TaNi2Al3 [P4/mmm], neutral Al interstitial, 24-atom cell, from the pure elements by BEEF-vdW (remark: doubtful: it includes the strain energy of another functional's geometry) => ΔE_f 6.1 eV
zinc-blende AlAs [F-43m], neutral Al-on-As antisite, 32-atom cell, Al-rich by DFT-PBEsol (remark: doubtful: the cell isn't fully relaxed) => ΔE_f 3.0 eV
CaAu7 [Fm-3m], neutral Au vacancy (next to 12 Au), 32-atom cell, Au-rich by PBEsol+SOC (remark: doubtful: it includes the strain energy of another functional's geometry) => ΔE_f 1.0 eV
MgY2In9 [P4/mmm], neutral Y-on-In antisite (site 1 of 4), 24-atom cell, from the pure elements by DFT-PBEsol => ΔE_f -0.8 eV
Zr2C [P-3m1], neutral Zr_{i} center, C-rich limit, 27-atom supercell by SevenNet-0 (machine-learned potential) => ΔE_f 5.1 eV
HgZn7SeTe7 [Pm], neutral Te vacancy (site 2 of 7), 32-atom cell, from the pure elements by PET-OMat-S (machine-learned potential) => ΔE_f 2.8 eV
Ni2Cu3Al3 [P-62m], neutral Cu vacancy, 24-atom cell, from the pure elements by DFT-PBEsol => ΔE_f 1.1 eV
Ti2Hf5C7 [C2/m], neutral V_{Hf} center (site 1 of 3), vs. pure elements, 42 atoms/cell by DFT-PBEsol => ΔE_f 9.6 eV
SnPd6Ba2P [R-3m], neutral V_{Ba} center, vs. pure elements, 30 atoms/cell by DFT (LDA) (remark: doubtful: it includes the strain energy of another functional's geometry) => ΔE_f 4.5 eV
TlK2SbCl6 [R3], neutral V_{K} center (site 2 of 2), vs. pure elements, 30 atoms/cell by r2SCAN+D3(BJ)-ATM => ΔE_f 4.4 eV
Ru5Mo2W [Fmm2], neutral Mo_{W} center, vs. pure elements, 32 atoms/cell by DFT-r2SCAN => ΔE_f 0.0 eV
CuKTe [P-6m2], neutral V_{K} center, vs. pure elements, 24 atoms/cell by PET-OMat-S (machine-learned potential) => ΔE_f 1.6 eV